Computed values

We ran EV93 on SrH2F4 (space group Fddd, No. 70) and found that its effective mass of electrons is 0.58 m_e. We ran rMGGAC on cubic calcium metasilicate perovskite (biaxial ε∥ = -2.25%, (001) plane) (remark: doubtful: the run may have ended in a false, metastable or unconverged electronic or spin state) and found that its effective mass of electrons is 0.40 m_e. We ran r²SCAN on HfYNO2 (space group I212121, No. 24) (at 5 GPa) and found that its effective mass of electrons is 0.57 m_e. When palmierite-type strontium orthovanadate (biaxial ε∥ = -1.5%, (0001) plane) is calculated with r²SCAN, the effective mass of electrons is 2.21 m_e.